| crystal | symmetry | case | method | remark | room-temperature resistivity [μΩ-cm] | expt. |
|---|---|---|---|---|---|---|
| VTaNb intermetallic | P3m1, no. 156 | - | DFT (PBEsol) | - | 31.8 | - |
| CaCu2SiAs | I4mm, no. 107 | at the lattice parameters of CaPd2SiAs | DFT (PBEsol) | - | 18.6 | - |
| V4N2PAs | P-6m2, no. 187 | - | DFT (PBEsol) | - | 37.3 | - |
| Ti2NbCu intermetallic | Fm-3m, no. 225 | - | DFT (r2SCAN) | - | 42.1 | - |
| Sc4SnC2Se | P-6m2, no. 187 | - | DFT (PBEsol) | - | 33.0 | - |
| MgIr4Zn2Ga intermetallic | P4/mmm, no. 123 | - | DFT (PBEsol) | - | 6.9 | - |
| Y2Pt2Ag | Immm | on the lattice of Y2Pt2Cu | DFT (r2SCAN) | - | 27.0 | - |
| Ti4SiSn | C2/m, no. 12 | - | DFT (PBEsol) | - | 51.9 | - |
| yttrium lutetium hydride YLuH4 | P4/mmm, no. 123 | (1,1) superlattice | DFT (PBEsol) | - | 12.7 | - |
| WV3C4 | P-6m2 | - | DFT (PBEsol) | - | 47.5 | - |
| MgTiTa | P4/nmm | - | DFT (PBEsol) | - | 54.7 | - |
| AlZr6Sn intermetallic | P-6m2, no. 187 | - | DFT (r2SCAN) | - | 70.7 | - |
| NbGe2 (niobium digermanide) | I4/mmm, no. 139 | - | DFT (PBEsol) | - | 11.5 | NbGe2 (CrSi2 type, P6222): resistivity = 67 μΩ cm (298 K) |
| ReB3 (rhenium triboride) | R-3m, no. 166 | - | DFT (PBEsol) | - | 47.9 | - |
| titanium hafnium antimonide Ti5HfSb2 | P-4m2, no. 115 | - | DFT (PBEsol) | doubtful | 133.7 | - |
| BaPd2Al3 intermetallic | P6/mmm, no. 191 | at the lattice parameters of BaCu2Al3 | DFT (PBEsol) | - | 34.6 | - |